First-principles data

| Formula | Space group | System | Method | Remark | m<sub>e</sub>* [m_0] |
|---|---|---|---|---|---|
| orthorhombic C<sub>2</sub>H<sub>6</sub>I<sub>5</sub>SeTa | Cmc2<sub>1</sub> | - | MS1 | doubtful | 1.85 |
| SiS2 | I4/mcm | on the lattice of SiSe2 | TASK | - | 0.93 |
| orthorhombic Sc<sub>2</sub>Se<sub>2</sub>Te | Immm | biaxially strained by +1% in the (001) plane | DFT-LDA | doubtful | 0.39 |
| monoclinic TiZrHf<sub>2</sub>O<sub>8</sub> | C2/m | - | TASK | doubtful | 1.23 |
| AlTaN2O | P4mm | at 10 GPa | HSE12s+SOC | - | 0.53 |
| Si2C3 | C2/m | +1% uniaxial strain along [100] | GGA-PBEsol | - | 0.57 |
| trigonal Mg<sub>3</sub>N<sub>2</sub> (trimagnesium dinitride) | P-3m1 | biaxially strained by +3% in the (11-20) plane | BLYP | - | 0.16 |
| trigonal GeSi<sub>5</sub> | P-3m1 | - | GFN1-xTB (tight binding) | - | 0.34 |